We ran r²SCAN on a 2D sheet of ordered ZrSe$_{1.5}$Te$_{0.5}$ and found that its ionization potential (IP) is 5.57 eV.

We ran HSE on the (010) face of TaTiO$_4$ (space group No. 14) (9.4 Å thick film) and found that its ionization potential (IP) is 5.69 eV.

We ran vdW-DF2 on the (010) face of HgAg$_2$SiSe$_3$Te (space group No. 8) (4.2 Å thick film) and found that its ionization potential (IP) is 5.41 eV.

We ran r²SCAN on the (010) face of SnGeBi$_2$Se$_5$ (space group No. 8) (5.8 Å thick film) and found that its ionization potential (IP) is 4.91 eV.